Simulation summary

crystal, space group, system, functional, vibrational energy ħω of C in the fixed host (lowest of three modes) [meV], vibrational energy ħω of C in the fixed host (middle of three modes) [meV], vibrational energy ħω of C in the fixed host (highest of three modes) [meV]
Hf, P63/mmc, "C trapped at a vacancy, C next to 6 Hf", DFT-r2SCAN, 70, 72, 72